DFT results

MgO (Fm-3m), cleavage on the (110) plane, with a stepped cut in a cell of 4.20 × 5.93 Å
functional: HSE06 on r2SCAN geometries
remark: not checked against measurements
work of cleavage into two relaxed surfaces with the energetically most favourable structure found at the r2SCAN level: 3.43 J m⁻²

Ru (P63/mmc, hexagonal), cleavage through a sheet of Al on Ru sites in the (0001) plane, 3.95 Al atoms/nm² (1 per 4 primitive surface cells), charge-neutral supercell, cleaved between atomic layers 2.13 Å apart
functional: r2SCAN+rVV10 on r2SCAN geometries
remark: not checked against measurements
energy per unit cross-sectional area to cleave into two relaxed surfaces: 5.93 J m⁻²

Al (Fm-3m, cubic), cleavage through a sheet of As on Al sites in the (111) plane, 3.63 As atoms/nm² (1 per 4 primitive surface cells), charge-neutral supercell, cleaved between atomic layers 2.30 Å apart
functional: r2SCAN+rVV10 on r2SCAN geometries
remark: not checked against measurements
energy per unit cross-sectional area to cleave into two relaxed surfaces: 1.724 J m⁻²

Ga2O3 (C2/m, monoclinic), cleavage on the (-201) plane, monoclinic β-Ga₂O₃ type, a > c > b, β = 104°, non-planar cut, two Ga-terminated faces interlocking by 0.03 Å
functional: r2SCAN+rVV10 on r2SCAN geometries
remark: not checked against measurements
relaxed cleavage energy (sum over both faces, 1×1 cell): 2.28 J m⁻²

Cu (Fm-3m), cleavage through a sheet of Ni on Cu sites in the (111) plane, 4.52 Ni per nm² or 1 per 4 primitive cells of the plane, neutral cell, cut between atomic planes 2.06 Å apart
functional: r2SCAN+rVV10 on r2SCAN geometries
remark: not checked against measurements
energy per unit cross-sectional area to cleave into two relaxed surfaces: 3.92 J m⁻²

TiO2 (P42/mnm), cleavage on the (100) plane, rutile-type structure, cut between atomic planes 0.50 Å apart, with O outermost on both sides
functional: r2SCAN+rVV10 on r2SCAN geometries
remark: not checked against measurements
relaxed cleavage energy (sum over both faces, 1×1 cell): 2.34 J m⁻²
unrelaxed cleavage energy (total for both faces): 4.00 J m⁻²
maximum traction under rigid separation (estimated at the r2SCAN peak-traction opening): 28.6 GPa

TiSi2 (Fddd, orthorhombic), cleavage on the (011) plane, C54, lattice parameters b < a < c, interplanar spacing at the cut 2.08 Å, Ti and Si in the top layer of each surface
functional: r2SCAN+rVV10 on r2SCAN geometries
remark: not checked against measurements; r2SCAN probably overstates the clean faces' magnetism
relaxed cleavage energy (sum over both faces, 1×1 cell): 4.35 J m⁻²
unrelaxed cleavage energy (total for both faces): 4.65 J m⁻²
maximum traction under rigid separation (estimated at the r2SCAN peak-traction opening): 32.4 GPa

Be (P63/mmc, hexagonal), cleavage on the (01-12) plane, interlayer spacing 0.44 Å at the cleavage plane
functional: PBEsol on rescaled r2SCAN geometries
remark: not checked against measurements
relaxed cleavage energy (sum over both faces, 1×1 cell): 4.88 J m⁻²
unrelaxed cleavage energy (total for both faces): 5.08 J m⁻²
maximum traction under rigid separation (estimated at the r2SCAN peak-traction opening): 39.1 GPa

Mo (Im-3m, cubic), cleavage on the (111) plane, interlayer spacing 0.91 Å at the cleavage plane
functional: PBEsol on rescaled r2SCAN geometries
remark: not checked against measurements
relaxed cleavage energy (sum over both faces, 1×1 cell): 6.69 J m⁻²
unrelaxed cleavage energy (total for both faces): 7.50 J m⁻²
maximum traction under rigid separation (estimated at the r2SCAN peak-traction opening): 43.1 GPa

BN (P63/mmc, hexagonal), cleavage on the (10-10) plane, layered hexagonal phase, interplanar spacing of 1.44 Å at the cut, mixed B/N termination on both faces
functional: rev-vdW-DF2 on rescaled r2SCAN+rVV10 geometries
remark: not checked against measurements
relaxed cleavage energy (sum over both faces, 1×1 cell): 3.94 J m⁻²
unrelaxed cleavage energy (total for both faces): 12.07 J m⁻²
maximum of the rigid traction-separation curve, estimated at the opening of the r2SCAN+rVV10 maximum: 91.5 GPa

RhAl (Pm-3m, cubic), cleavage on the (111) plane, cleavage between adjacent Al and Rh planes spaced 0.86 Å apart
functional: r2SCAN+rVV10 on r2SCAN geometries
remark: not checked against measurements
relaxed cleavage energy (sum over both faces, 1×1 cell): 5.47 J m⁻²
unrelaxed cleavage energy (total for both faces): 5.83 J m⁻²
maximum traction under rigid separation (estimated at the r2SCAN peak-traction opening): 32.1 GPa

Co (Fm-3m, cubic), cleavage on the (100) plane, interlayer spacing 1.73 Å at the cleavage plane
functional: DFT (PBEsol)
remark: not checked against measurements
relaxed cleavage energy (sum over both faces, 1×1 cell): 5.92 J m⁻²
unrelaxed cleavage energy (total for both faces): 5.99 J m⁻²
critical cleavage stress σc for rigid separation: 39.0 GPa
separation δ at maximum traction: 0.64 Å
unrelaxed work of separation per bond broken: 0.56 eV